Crystal  Symmetry  Theory  Energy separation between the two highest valence bands [eV]
Bi14Mo5O36  C2  r2SCAN  0.00
BaAg2TiSe3S  P1  r2SCAN+rVV10  1.09
Rb2SrCuCl5  Cmc21  r2SCAN+rVV10  0.00
CH8N4O4S  P-1  r2SCAN+rVV10  0.01
ordered SrTe0.75S0.25  P2/c  r2SCAN+rVV10  0.01
La2SnI2  P-3m1  r2SCAN+rVV10  0.00
Rb2PtI4Cl2  C2/m  r2SCAN+rVV10  0.33
NaLa2CuS4  Cmcm  r2SCAN+rVV10  0.00
CsZnGaF6  Imma  r2SCAN  0.69
NaRaBS3  C2/m  r2SCAN  0.07
ZnBeSe2  Pmn21  r2SCAN  0.09
PSe  P21/c  r2SCAN+rVV10  0.00
C8H14Cl2N10  P-1  r2SCAN+rVV10  0.51
Na6HgCl8  Fm-3m  r2SCAN  0.00
Cs3Na2CuAs2  P63/mmc  r2SCAN+rVV10  0.00
Cs2LiSrBr5  Cmc21  r2SCAN+rVV10  0.00